Computed values

PET-MAD-S 1.6 (machine-learned potential) predicts that NaAgO (space group I4/mmm, No. 139) (+2% [001] uniaxial strain, lateral dimensions fixed) has an elastic strain energy of 1.685 meV/atom and a σ (uniaxial, tension positive) of 1.531 GPa.
DFT (PBE) predicts that La2YLuO6 (space group P3m1) (-3% biaxial strain in the (0001) plane, other dimensions held) has an elastic strain energy of 31.00 meV/atom and an average in-plane normal stress (+ tensile, − compressive) of -11.87 GPa.
DFT-LDA gives In2BSbAs2 (space group Imm2) (-1.5% biaxial strain in the (001) plane) an elastic strain energy of 3.801 meV/atom and an average in-plane normal stress (+ tensile, − compressive) of -1.724 GPa.
MACE-MPA-0 (machine-learned potential) gives SnWO$_5$ (space group Amm2, No. 38) (-2% (010) biaxial strain) an elastic strain energy of 15.28 meV/atom and an average in-plane normal stress (+ tensile, − compressive) of -8.841 GPa.
SevenNet-0 (machine-learned potential) gives MnFePdNi (space group P4mm, No. 99) (strained +1.12% in shear between [100] and [001]) an elastic strain energy of 0.265 meV/atom and a shear stress τ of 0.586 GPa.
rigid-ion Morse (force field) gives cubic strontium titanium oxide (-3% (111) biaxial strain) an elastic strain energy of 27.76 meV/atom and an average in-plane normal stress (+ tensile, − compressive) of -12.96 GPa.
PET-OMat-S (machine-learned potential) predicts that Cs$_3$TaO$_8$ (space group I-42m, No. 121) (+3% (110) biaxial strain) has an elastic strain energy of 3.297 meV/atom and an average in-plane normal stress (+ tensile, − compressive) of 0.845 GPa.
PET-OMAD-S (machine-learned potential) gives CaMoS2Cl (space group I-4m2) (-1.5% uniaxial strain along [100]) an elastic strain energy of 1.169 meV/atom and a σ (uniaxial, tension positive) of -0.990 GPa.
MACE-MPA-0 (machine-learned potential) predicts that Ti$_3$Cu$_2$Al$_2$ (space group I4mm, No. 107) (-3% (001) biaxial strain) has an elastic strain energy of 11.80 meV/atom and an average in-plane normal stress (+ tensile, − compressive) of -4.104 GPa.
MACE-MPA-0 (machine-learned potential) gives Mn2NiCdSb2 (space group R3m, no. 160) (-1% biaxial strain parallel to (10-10)) an elastic strain energy of 0.870 meV/atom and an average in-plane normal stress (+ tensile, − compressive) of -0.637 GPa.
PET-MAD-S 1.6 (machine-learned potential) predicts that beta-pyrochlore RbOs$_2$O$_6$ (+3% [001] uniaxial strain) has an elastic strain energy of 6.766 meV/atom and a σ (uniaxial, tension positive) of 4.978 GPa.
MACE-MPA-0 (machine-learned potential) predicts that Li$_8$WO$_6$ (space group R-3, No. 148) (+3% (0001) biaxial strain) has an elastic strain energy of 10.07 meV/atom and an average in-plane normal stress (+ tensile, − compressive) of 5.678 GPa.